With PBEsol, we obtain for wurtzite AlN containing 41.7 at.% scandium relative to total cations ((0001) epitaxial film, -3% biaxial strain, alloy modeled by one Al28Sc20N48 SQS) (remark: not checked against measurements) a unit-cell dimension a of 3.219 Å and a c-axis lattice constant of 5.163 Å.

With ωB97M-V//ωB97X-D3(BJ), we obtain for the gas-phase dissociative electron attachment e⁻ + MnOF2 → MnOF + F⁻ (remark: not checked against measurements; the double hybrid and the other functionals disagree; spin-contaminated) a thermochemical threshold at 0 K of 0.66 eV.

Calculations on the step AlI* + H* ⟶ HI* + Al* on the mixed Al/Co-terminated CoAl(110) slab with harmonic transition-state theory on RPBE//rev-vdW-DF2 (remark: no saddle, and the path may rise further) yield a lg(kf/s⁻¹) at 200 °C, site-normalised, unit coverages of -12.0, a lg(kf/s⁻¹) at 300 °C, site-normalised, unit coverages of -7.5 and a lg(kf/s⁻¹) at 400 °C, site-normalised, unit coverages of -4.3.

With r2SCAN+rVV10, we obtain for wurtzite AlN co-doped with Mg (8.33% of cation sites) and Hf (8.33% of cation sites) ((0001) epitaxial film, -1% biaxial strain, alloy modeled by one Al40Mg4Hf4N48 SQS) a mean in-plane Born effective charge of Al (plane normal to c) of 2.56 e, a mean Born dynamical charge of Al along [0001] or [001] (c axis) of 2.71 e, a mean in-plane Born effective charge of Mg (plane normal to c) of 1.83 e, a mean Born dynamical charge of Mg along [0001] or [001] (c axis) of 2.04 e, a mean in-plane Born effective charge of Hf (plane normal to c) of 3.53 e and a mean Born dynamical charge of Hf along [0001] or [001] (c axis) of 3.97 e.

Calculations on Al-doped Si (Fd-3m, 3.12 at.% substitutional Al, 1.5×10²¹ cm⁻³) (periodic charge-neutral doping, pristine r2SCAN lattice constants, SOC not included) with HSE06 on r2SCAN geometries (remark: this method missed its lab check) yield an optical effective mass of the undoped host at the same hole concentration in the rigid-band approximation of 0.394 m_e and a bare plasma energy for the same number of holes in the rigid bands of the undoped host of 2.33 eV.

Calculations on Nb on Si's site in alpha-quartz SiO2 (space group P3221) (net spin 0 μB at charge +1 and 1 μB at charge 0) with HSE06 (remark: such energies were too low in their lab check) yield a classical (Franck-Condon) emission energy for radiative electron capture at charge +1 of 1.69 eV, a vertical photoionisation energy for electron release from charge state 0 of 4.60 eV, a vertical emission energy for recombination of a valence band hole with the defect in charge state 0 of 3.23 eV and an E_abs for hole photoemission to the valence band from q = +1 (vertical) of 6.13 eV.

Calculations on the reaction RuCp2 → C10H9Ru* + H* (by C-H scission, and then H2O leaves to the gas, taking the surface's OH with it; RuCp2 = bis(cyclopentadienyl)ruthenium) on wurtzite CoO(0001) with 5.7 bridging OH per nm² (a model of native cobalt oxide) (10 Pa gas pressure, 1.40 nm² cell) with transition-state theory on r2SCAN+rVV10 (remark: this method missed its lab check on sticking probabilities; a higher saddle may lie on the way; an unconfirmed saddle; an upper limit; from a constrained structure, not a true saddle) yield a common logarithm of the net per-site reaction rate in s⁻¹ at 150 °C, competition from other reactions ignored of -2.7, a common logarithm of the net per-site reaction rate in s⁻¹ at 250 °C, competition from other reactions ignored of -1.5, a common logarithm of the net per-site reaction rate in s⁻¹ at 350 °C, competition from other reactions ignored of -0.7 and a common logarithm of the net per-site reaction rate in s⁻¹ at 450 °C, competition from other reactions ignored of -0.1.

With r²SCAN, we obtain for Hf0.5Zr0.5O2:Si (Pca2₁, Si on 6.25% of cation sites) ((001)-oriented film at -2% epitaxial strain, biaxial, one Hf15Zr15Si2O64 special quasirandom structure, uniform switching through the Pbcm phase, oxygen ions passing through the cation planes) (remark: not checked against measurements) a polarisation switching barrier of 170.5 meV per formula unit, an energy difference between the reversed and initial states at fixed dopant positions of -3.5 meV per formula unit and a switched charge density along c divided by two (Ps) of 80.7 μC/cm².

Calculations on the Sr–Tl pair (neutral atoms, isolated) (lowest-energy electronic solution found, vs. two non-interacting atoms) with scalar-relativistic MP2 (remark: not checked against measurements; lacks spin-orbit coupling, which matters here) yield a two-body interaction energy at 1.1 Å separation of 179.4 eV, a two-body interaction energy at 1.2 Å separation of 119.8 eV, a two-body interaction energy at 1.3 Å separation of 81.64 eV, a two-body interaction energy at 1.4 Å separation of 56.56 eV, a two-body interaction energy at 1.5 Å separation of 39.67 eV and a two-body interaction energy at 1.6 Å separation of 28.05 eV.

Calculations on an N atom (bonded to 3 Si at 1.71 to 1.79 Å; 3.1 Å from the defect's centre; 3.9 Å into the amorphous Si3N4 from the interface) at an N vacancy (charge +1; 5.8 Å into the amorphous Si3N4 from the interface) in a stack of SiO2 on Si3N4 with PBEsol ΔSCF on HSE06 geometries (remark: atoms' shifts narrowly missed their lab check; one small model of the interface; atoms move off their sites) yield a final-state contribution to the N 1s core-level shift relative to the mean line inside defect-free amorphous Si3N4 of -0.07 eV.

With r²SCAN, we obtain for a Zn atom (bonded to 4 O at 1.90 to 2.01 Å) (the higher in coupling of 2 such) in amorphous indium gallium zinc oxide with an atomic ratio of In:Ga:Zn = 5:1:6 (defect-free, melt-quenched sample 4) (remark: such values missed their lab check; a learned potential made the glass) a ⁶⁷Zn quadrupolar coupling constant C_Q of 14.7 MHz and an asymmetry parameter η of the electric field gradient tensor of 0.48.

With HSE06 on r2SCAN geometries, we obtain for an In atom (bonded to 6 O at 2.04 to 2.62 Å) in amorphous indium gallium zinc oxide with an atomic ratio of In:Ga:Zn = 2:2:1 (defect-free, melt-quenched sample 6) (remark: such values missed their lab check, which had only other elements; a learned potential made the glass) a QCC C_Q for In-115 of 262 MHz.